DFT results

DFT-PBEsol gives a two-dimensional (2D) nanosheet of Al2SSe (-0.75% biaxial strain in its plane) (remark: doubtful) an ionization potential (IP) of 6.13 eV.

DFT-PBEsol predicts that a two-dimensional (2D) nanosheet of AsGeSe has an ionization potential (IP) of 5.69 eV.